| Crystal | Space group | Case | Functional | Remark | Result |
|---|---|---|---|---|---|
| shorted capacitor of tetragonal (P4mm) BaTiO3 (001) on SrO-ended SrRuO3(001) and under SrO-ended SrVO3(001) | - | 17 cation planes thick, ending in TiO2, cubic perovskite SrRuO3 and cubic perovskite SrVO3 strained to fit the film, abrupt single-domain model, polarized away from the top interface | LDA on r2SCAN+rVV10 geometries | the same calculation in HSE06 missed its lab check; sensitive to spin; a band edge is near the Fermi level in r2SCAN+rVV10, so carriers may spill into the film | φBn at the interface where P points from the electrode into the film 0.37 eV; conduction-band offset from the electrode Fermi level (P toward the interface) -0.01 eV; φBp at the interface where P points from the electrode into the film 1.40 eV; hole injection barrier at the electrode to which the polarization points 1.78 eV |
| In-Zn-O in the amorphous phase (In:Zn at. ratio 1:2) | - | O atom (bonded to 2 In and 1 Zn; 2.43 Å from the defect) at interstitial H (charge -1; as H on metal; nearest metals Zn at 1.6 Å, Zn at 1.9 Å, In at 2.2 Å, Zn at 3.0 Å and In at 3.4 Å) | HSE06 on r2SCAN geometries | such values missed their lab check; a learned potential made the glass; usually not the lowest form at this charge | electric quadrupole coupling constant C_Q of the O-17 nucleus 4.91 MHz |
| a-HfO2 (6.7 OH/nm²) | - | band of the Hf-O stretch of O bonded to Hf and Mo (mixed with the Mo-O stretch of OH bonded to Hf and Mo; Hf-O stretch of OH bonded to Hf and Mo; the higher in wavenumber of 2 such; one mode per cell) at the reacting site after the step O-H* + MoO2Cl2 → O-MoO2Cl* + HCl, lateral cell size 1.2 nm² | GGA-PBEsol | not checked against measurements; one small patch, and a learned potential made the glass; the product may have lower forms; rough, from few k-points | IR intensity per cell summed over both in-plane directions 210 km/mol |
| the reaction HI* → H* + I* on Mo(110) precovered with 2.3 acac per nm² | - | 1.75 nm² cell, acac: acetylacetonate | harmonic transition-state theory on rev-vdW-DF2 | this method missed its lab check on clean surfaces' barriers; the layer has a lower arrangement that the search missed; the saddle is mainly another motion than the bond's breaking | log10 of the forward rate constant in s⁻¹ at 200 °C 8.3; log10 of the forward rate constant in s⁻¹ at 300 °C 9.1; log10 of the forward rate constant in s⁻¹ at 400 °C 9.7 |
| the aqueous cleavage of the Ge-O bond of GeH(GeH3)2-OH (a cluster model of germanium) by water | - | 3 further explicit waters, in pure water, associative path | ωB97M-V/SMD//B3LYP-D4 | this method missed its lab check; in ωB97M-V/SMD it lies below a neighboring minimum, so is no barrier from that side | ΔG‡(TS1) relative to separated reactants (Ge–O formation + 2 H transfers, 25 °C) 98.5 kJ/mol; Gibbs free energy ΔG at 25 °C of the second transition state, involving cleavage of the Ge–O bond and 2 hydrogen transfers, referenced to infinitely separated reactants 98.6 kJ/mol |
| amorphous phase of In-Ga-Zn-O with 10:1:1 cation stoichiometry | - | In atom (neighbours O at 2.12, 2.17, 2.18, 2.21 and 2.39 Å; H at 1.82 Å; nearest metal Ga at 3.15 Å; 1.82 Å from the defect) at an O vacancy with one H 2.6 Å away (charge -1; as H on metal; the missing O was bonded to 3 In; the metals nearest to the vacant site are In at 1.9 Å, In at 2.2 Å, In at 2.3 Å, In at 2.9 Å and Zn at 3.2 Å) | LAK on r2SCAN geometries | such values missed their lab check, which had only other elements; a learned potential made the glass; it may ionize in a larger cell; metals trap two of the electrons, and in HSE06 such forms are almost never as stable as charge +1 | ¹¹⁵In nuclear quadrupole coupling constant (C_Q) -173 MHz; EFG tensor asymmetry 0.86 |
| amorphous InGaZnO4 with 6.9 OH per nm² | - | C atom (in C4H13HfN2O; bonded to 3 H and N; one of 4 alike) of the adsorbed product of the step O-Hf(NMe2)3* + H2O → O-Hf(NMe2)2(OH)* + HNMe2 (earlier: Hf(NMe2)4 binds at O-H and loses NMe2 as HNMe2), coverage 0.86 per nm² | HSE06 ΔSCF on r2SCAN+rVV10 geometries | its lab check passed, but had no case like this; one small patch, and a learned potential made the glass; the surface is metastable, as it has a lower form; the product may have lower forms | C 1s core-level binding energy (CLBE, from the surface's pre-adsorption vacuum level, aligned to one measured peak) 290.64 eV |
| hydroxylated α-Al2O3(0001), with 15.3 bridging OH per nm² | - | reaction O-H* + Sn(OMe)4 → O-Sn(OMe)3* + MeOH (first ligand exchange), 1.37 nm² cell | r2SCAN+rVV10 | - | vacuum-referenced highest occupied level of the reacted slab once any volatile product has desorbed -6.15 eV; slab ε_LUMO referenced to the vacuum level (after the step, any evolved gas removed) -1.06 eV; change in outward dipole moment per cell from the pre-reaction to the post-reaction surface (any gaseous product removed) -0.46 e Å |
| ZnO (zinc oxide) | - | S_O-v_O complex, charge 0, Cs symmetry, local vibrational mode: the 2nd highest of 3, in a phonon gap | PBEsol at r2SCAN's lattice | its lab check passed, but had no case like this | mode frequency (harmonic) 341 1/cm |
| β-silicon nitride | - | point defect B_i | HSE06 | - | nearest-neighbour B–Si distance, charge state -4 1.85 Å; nearest-neighbour B–Si distance, charge state -5 1.80 Å |
| isolated Cu adatom on Zn(0001) at an A step (square microfacet) | - | - | r2SCAN+rVV10 | this method missed its lab check on metal adatoms; one such structure, met by chance | adsorption energy from the free atom, once it has entered or rearranged the surface -3.703 eV |
| reaction Ru(C2H5)Cp(CO)2* → Ru(cyclo[CCHCHCHCH])(C2H5)(CO)2* + H* on Ru(10-15) precovered with 4.1 C2H5 per nm² | - | simulation cell of 1.69 nm² in the surface plane | optB88-vdW//rev-vdW-DF2 | the same calculation in rev-vdW-DF2 missed its lab check on clean surfaces' barriers; the barrier may be far too high, as the path may not begin at the reactant's lowest pose; any barrier to entering the layer is left out | ETS relative to the gas-phase reactant -1.18 eV |
| 4H-silicon carbide | - | N_C-v_C complex, hexagonal and quasi-cubic C sites, net spin 0 μB at charge +1 and 1 μB at charge 0, metastable configuration at charge +1 | DD-r2SCAN | such values missed their lab check | vertical emission energy for radiative electron capture at charge state +1 1.15 eV; vertical photoionization energy for electron emission from charge state 0 2.31 eV; classical (Franck-Condon) emission energy for radiative hole capture at charge 0 1.19 eV; vertical photoionization energy for hole emission from charge state +1 2.35 eV |
| substitutional Ti on the Mo site next to Te vacancy in freestanding 2H-MoTe2 monolayer | - | - | r2SCAN+rVV10 | such values missed their lab check | (2+/1+) CTL above the VBM -0.55 eV; (2+/1+) CTL below the CBM 1.72 eV; (+2/+1) charge transition level relative to the vacuum level -5.62 eV; (1+/0) CTL above the VBM 0.12 eV; (1+/0) CTL below the CBM 1.06 eV |
| water attack on Si(OH)2F-OH with Si–O bond rupture under aqueous conditions | - | microsolvated by 3 additional waters, in pure water, associative channel | ωB97M-V/SMD//B3LYP-D4 | this method missed its lab check | ΔE_elec of the reactant complex vs. separated reactants -44.0 kJ/mol; electronic energy of the Si–O bond-forming first transition state with respect to the separated reactants -21.2 kJ/mol; electronic energy of INT1 (adduct) relative to the isolated reactants -30.2 kJ/mol; Eel(TS2, 2 H transfers) − Eel(separated reactants) -1.0 kJ/mol; electronic energy of the adduct intermediate IM2 with respect to the separated reactants -16.2 kJ/mol; ΔE(TS3, H transfer) relative to isolated reactants -16.9 kJ/mol |
| reaction SiH(CH3)3* → SiH(CH3)2* + CH3* on Ir(111) precovered with 1.9 hfac per nm² | - | 1.61 nm² cell, hfac: hexafluoroacetylacetonate | r2SCAN+rVV10//rev-vdW-DF2 | the same calculation in rev-vdW-DF2 missed its lab check on clean surfaces' barriers; the barrier may be too high, as the path starts above the reactants' lowest state; the clean surface's value is doubtful; the clean surface's cell may differ in width; further bonds break past the saddle | change in transition-state energy from the clean surface, with both energies relative to the gas 0.68 eV |
| interstitial Ca in a-SiCN:H with 21 at.% H | - | total charge +2, EF halfway between the band edges, sample mean over cells with the metal at each cell's lowest-energy site | HSE06 on r2SCAN geometries | not checked against measurements; the glass is a bond-switching model; the guest binds to a flaw of the glass in some cells; the glass settled further in some cells | E_sol vs. isolated Ca atom -3.77 eV |
| perovskite SrTiO3:Ba,Zr (6 Ba_Sr + 6 Zr_Ti per 8 f.u.) | - | one SQS realization, zero-stress geometry, s.g. Cm | r2SCAN+rVV10 | not checked against measurements | average bond length at the Ti sites 1.951 Å; minimum Ti bond distance d_min 1.818 Å; effective CN of Ti atoms 5.1; Δr_max(Ti) from the ideal site 0.18 Å; Δr_max(O) from the ideal site 0.40 Å |
| 2H-molybdenum disulfide | - | point defect Zn_i | DD-RSH-CAM | a lower state may be missing; this method missed its lab check | (1+/0) CTL below the CBM 0.50 eV |
| CH3C(C)CH3/D0_23-ZrAl3(110) (Al-terminated) | - | - | rev-vdW-DF2 | - | shortest C–Al bond length between adsorbate and surface 1.97 Å; shortest C–Zr bond length between adsorbate and surface 2.56 Å; longest C-C bond length in the adsorbate 1.51 Å |
| Ga-Zn-O in the amorphous phase (Ga:Zn at. ratio 5:1) | - | O atom (bonded to 1 Ga and 2 Zn; 3.19 Å from the defect) at interstitial H (charge +1; as a hydroxyl; nearest metals Ga at 2.3 Å, Ga at 2.4 Å, Ga at 2.7 Å, Ga at 2.9 Å and Ga at 3.0 Å) | HSE06 on r2SCAN geometries | such values missed their lab check; a learned potential made the glass | electric quadrupole coupling constant C_Q of the O-17 nucleus 5.18 MHz |
| Pca2₁ Hf0.5Zr0.5O2 with 3.12% Zn on cation sites, compensated by vacancies on 1.56% of O sites | - | (001)-oriented film at -2% epitaxial strain, biaxial, one Zr16Hf15ZnO63 special quasirandom structure, uniform switching in which polar layers become spacers and vice versa | HSE06 on r2SCAN+rVV10 geometries | not checked against measurements | polarisation switching barrier 59.5 meV per formula unit |
| alpha-As2Te3 | C2/m | Ca on As's site, on the 4i site with 3 Te neighbours at a mean 2.67 Å | HSE06 | spin-orbit coupling matters here, and is left out; a charge may not be stable; this method missed its lab check | (1+/1-) CTL above the VBM 0.03 eV; (1+/1-) CTL below the CBM 0.70 eV |
| Ga3AlP4 | P-43m | Bi on Al's site, an ordered alloy, in the growth that favours it most, with chemical potentials relative to the elements of 0 eV for Bi and -1.49 eV for Al | r2SCAN with HSE06 band edges | the defect may not keep this charge in a larger cell; not checked against measurements | formation energy (charge -1, Fermi level at VBM) 4.76 eV |
| non-crystalline HfF4 | - | ligand transfer F* + Al(CH3)3 → CH3* + AlF(CH3)2, which hands CH3 to a top Hf atom (originally bonded to 6 F), lateral cell area of 1.39 nm² | r2SCAN+rVV10 | not checked against measurements; one site of one small amorphous model | energy of the most stable bound state found, relative to the separated reactants -1.75 eV; ΔE_reaction, most strongly bound state found to noninteracting products 1.97 eV |
| Si at the Σ11 (332)[1-10] symmetric tilt grain boundary in fcc Al | - | substituting for Al, 2.67 solute atoms per nm² | PBEsol + Landauer transport | the same calculation in r2SCAN missed its lab check on pure metals' clean boundaries; may not be converged | ΔRA relative to the clean boundary -0.012 fΩ m²; AR 0.299 fΩ m²; mean electron reflectance 30.4 %; specific Landauer conductance (per unit area) 1.019 ×10¹⁵ S/m² |
| germanium dangling bond with three germanium neighbors after chlorine addition, close to the interface of Al2O3 with Ge(001) | - | interface 1 (Al2O3 on the upper Ge(001) face), 0.3 Å into the Ge | HSE06 | one site in one model; includes a wider rearrangement of the stack; the site was built around H, so may be tight; a lower structure may be missing; the passivant also bonds to other atoms; not checked against measurements | binding energy Eb with respect to a free Cl atom (EF at the Ge VBM, Eb > 0 if bound) 0.84 eV; Cl binding energy with respect to the isolated atom, Fermi energy at the centre of the Ge band gap (positive if binding is favourable) 1.17 eV; Eb vs. free Cl atom (EF = EC of Ge, positive if bound) 1.50 eV |
| clausthalite (lead selenide) | - | point defect Si_Pb | HSE06 | - | nearest-neighbour Si–Se distance, charge state +2 2.28 Å; off-center displacement of Si (charge state +2) 0.83 Å; nearest-neighbour Si–Se distance, charge state 0 2.49 Å; off-center displacement of Si (charge state 0) 0.38 Å |
| HfZrO4 | Pc | W on Hf's site next to a vacancy of O, polar orthorhombic phase, Hf and Zr in alternate (001) planes, charge 0, spin 1, on the O site with 2 Hf and 2 Zr at a mean 2.19 Å, about C1 symmetry, nucleus: O with 1 Hf at 2.14 Å, 2 Zr at 2.15 to 2.21 Å and 1 W at 2.17 Å, 2.17 Å from the atom with the most spin | r2SCAN on HSE06 geometries | - | quadrupolar coupling constant χ of oxygen-17 -2.95 MHz; local spin population from Voronoi analysis 0.057 electrons |
| Ga-Zn-O in the amorphous phase (Ga:Zn at. ratio 1:2) | - | O atom (bonded to 1 Ga and 2 Zn; 2.51 Å from the defect) at interstitial H (charge -1; as a hydroxyl; nearest metals Zn at 2.5 Å, Zn at 2.6 Å, Ga at 2.7 Å, Zn at 2.7 Å and Ga at 2.7 Å) | r²SCAN | such values missed their lab check; a learned potential made the glass; metals trap two of the electrons, and in HSE06 such forms are almost never as stable as charge +1; includes a lasting rearrangement of the glass | electric quadrupole coupling constant C_Q of the O-17 nucleus 4.50 MHz; EFG tensor asymmetry 0.25 |
| α-quartz GeO2 | P3121 | N on O's site next to interstitial H, charge +1, C1 symmetry, local vibrational mode: the highest of 3, mainly a stretch of N-H | r²SCAN | the neighbours' giving way would lower it by roughly 1% | ν_anh(0→1) of the uncoupled mode 3076 1/cm; anharmonic first-overtone frequency 5966 1/cm; ν_anh(0→1) with D replacing H 2285 1/cm; anharmonic isotopic frequency ratio ν_H/νD 1.346; percentage change in wavenumber from harmonic to anharmonic -5.4 % |
| gas-phase reaction VBr3 → VBr2 + Br | - | - | a collision-limit estimate on CCSD(T)//PBE0-D3(BJ) | not checked against measurements; the program warned about an electronic state | log₁₀ of the upper-bound high-pressure-limit rate coefficient in s⁻¹ at 200 °C -14.8; log₁₀ of the upper-bound high-pressure-limit rate coefficient in s⁻¹ at 300 °C -9.5; log₁₀ of the upper-bound high-pressure-limit rate coefficient in s⁻¹ at 400 °C -5.7 |